lanthanum aluminum gallium oxide La3Al2GaO9 (space group P-3m1, trigonal); DFT (PBE); formation energy -3.08 eV per atom